Simulation summary

| compound | system | functional | remark | result |
|---|---|---|---|---|
| non-crystalline SiOₓ of composition x = 1.75 (Si40O70 cell) | reaction Si-Si + HF → Si-F + H-Si of one molecule with one Si-Si bond, single reaction site chosen for low ETS, 2.29 Å bond, first shell of attacked Si: 3 O and 1 Si, of leaving Si: 3 O and 1 Si, θ at the leaving atom = 100°, 109° and 120° relative to the bond | r2SCAN+rVV10 | the glass is a bond-switching model | zero-point correction to the energy of the molecule beside the bond before it reacts (relative to the free gas and the empty glass) 0.09 eV; zero-point correction to the reaction energy (from the free gas and the empty glass) 0.09 eV |
| amorphous Ga2O3 | reaction Ga-O + H2O → Ga-OH + H-O of one molecule with one Ga-O bond, at one 1.84 Å bond picked as typical, with the attacked Ga bonded to 4 O, and the leaving O to 3 Ga at angles of 114° and 114° to the bond | r2SCAN+rVV10 | a learned potential made the glass; other bonds change too | zero-point correction to the energy of the molecule beside the bond before it reacts (relative to the free gas and the empty glass) 0.14 eV |
| a-SiC:H (42 at.% H, Si40C44H60) | reaction Si-C + H2O → Si-OH + H-C of one molecule with one Si-C bond, at a 1.86 Å scissile bond chosen as representative, where the attacked silicon has 1 H and 3 C ligands and the leaving carbon binds 4 Si, its other bonds at 95°, 104° and 109° to this one | r2SCAN+rVV10 | the glass is a bond-switching model | zero-point correction to the energy of the molecule beside the bond before it reacts (relative to the free gas and the empty glass) 0.08 eV; zero-point correction to the transition-state energy (relative to the free gas and the empty glass) -0.02 eV; zero-point correction to the reaction energy (from the free gas and the empty glass) 0.08 eV |
| amorphous silicon oxycarbide with 9% C and no H (modelled as Si42C10O64) | reaction Si-O + HF → Si-F + H-O of one molecule with one Si-O bond, at one 1.6 Å bond picked as typical, with the attacked Si bonded to 3 O and 1 C, and the leaving O to 2 Si at an angle of 131° to the bond | r2SCAN+rVV10 | the glass is a bond-switching model | zero-point correction to the energy of the molecule beside the bond before it reacts (relative to the free gas and the empty glass) 0.07 eV |
| phosphosilicate glass with one P to eight Si (modelled as Si32P4O74) | reaction P-O + HCl → P-Cl + H-O of one molecule with one P-O bond, at one 1.58 Å bond picked for a low transition state, with the attacked P bonded to 4 O, and the leaving O to 1 P and 1 Si at an angle of 137° to the bond | r2SCAN+rVV10 | the glass is a bond-switching model | zero-point correction to the energy of the molecule beside the bond before it reacts (relative to the free gas and the empty glass) 0.06 eV; zero-point correction to the reaction energy (from the free gas and the empty glass) 0.14 eV |
| non-crystalline MgSiO3 | reaction Si-O + H2O → Si-OH + H-O of one molecule with one Si-O bond, one typical site, d(Si–O) = 1.61 Å, ∠Si–O–X = 82°, 99° and 113° to this bond, attacked Si coordination 4 O, leaving O coordination 1 Si + 3 Mg | r2SCAN+rVV10 | a learned potential made the glass; other bonds change too | zero-point correction to the energy of the molecule beside the bond before it reacts (relative to the free gas and the empty glass) 0.12 eV |
| amorphous SiO2 | reaction Si-O + HCl → Si-Cl + H-O of one molecule with one Si-O bond, at one 1.62 Å bond picked for a low transition state, with the attacked Si bonded to 4 O, and the leaving O to 2 Si at an angle of 128° to the bond | r2SCAN+rVV10 | a learned potential made the glass | zero-point correction to the energy of the molecule beside the bond before it reacts (relative to the free gas and the empty glass) 0.03 eV; zero-point correction to the reaction energy (from the free gas and the empty glass) 0.15 eV |
| amorphous Si28B6P4O75 (BPSG, 3 B : 2 P : 14 Si) | reaction Si-O + H2O → Si-OH + H-O of one molecule with one Si-O bond, attack at Si 4-fold coordinated by O, leaving O linked to 1 P and 1 Si with a 137° bond angle, one 1.65 Å bond chosen for low product energy | r2SCAN+rVV10 | the glass is a bond-switching model | zero-point correction to the energy of the molecule beside the bond before it reacts (relative to the free gas and the empty glass) 0.12 eV; zero-point correction to the reaction energy (from the free gas and the empty glass) 0.10 eV |
| low-k organosilicate glass (SiCOH) with a 1:1 CH3:Si ratio (Si22C22O33H66 supercell) | reaction Si-O + H2 → Si-H + H-O of one molecule with one Si-O bond, scissile bond of 1.63 Å chosen to give a low-energy transition structure, attacked Si center bearing 3 O and 1 C, departing O 2-fold coordinated by Si with a bond angle of 132° | r2SCAN+rVV10 | the glass is a bond-switching model | zero-point correction to the energy of the molecule beside the bond before it reacts (relative to the free gas and the empty glass) 0.03 eV; zero-point correction to the transition-state energy (relative to the free gas and the empty glass) 0.11 eV; zero-point correction to the reaction energy (from the free gas and the empty glass) 0.25 eV |
| low-k organosilicate glass (SiCOH) with a 2:3 CH3:Si ratio (Si27C18O45H54 supercell) | reaction Si-CH3 + H2S → Si-SH + CH4 of one molecule with one Si-CH3 bond, at a typical Si–C linkage of 1.83 Å, target Si bonded to 3 O and 1 C, leaving C to 3 H and 1 Si, with Si–C–X angles of 109°, 110° and 113° | r2SCAN+rVV10 | the glass is a bond-switching model | zero-point correction to the energy of the molecule beside the bond before it reacts (relative to the free gas and the empty glass) 0.06 eV; zero-point correction to the reaction energy (from the free gas and the empty glass, with the by-product removed to the gas) 0.08 eV |
| a-SiCN:H with 39 at.% H (modeled as Si36N22C28H54) | reaction Si-N + H2 → Si-H + H-N of one molecule with one Si-N bond, at one 1.77 Å bond picked for a low product, with the attacked Si bonded to 1 H, 1 N and 2 C, and the leaving N to 1 H and 2 Si at angles of 114° and 121° to the bond | r2SCAN+rVV10 | the glass is a bond-switching model | zero-point correction to the energy of the molecule beside the bond before it reacts (relative to the free gas and the empty glass) 0.03 eV; zero-point correction to the transition-state energy (relative to the free gas and the empty glass) 0.12 eV; zero-point correction to the reaction energy (from the free gas and the empty glass) 0.26 eV |
| a-SiCN:H with 21 at.% H (modeled as Si46N32C26H28) | reaction Si-C + NH3 → Si-NH2 + H-C of one molecule with one Si-C bond, at a 1.91 Å scissile bond chosen as representative, where the attacked silicon has 2 N and 2 C ligands and the leaving carbon binds 4 Si, its other bonds at 98°, 118° and 137° to this one | r2SCAN+rVV10 | the glass is a bond-switching model; this glass's gap and easiest reactions may be those of defects | zero-point correction to the energy of the molecule beside the bond before it reacts (relative to the free gas and the empty glass) 0.07 eV; zero-point correction to the transition-state energy (relative to the free gas and the empty glass) 0.00 eV |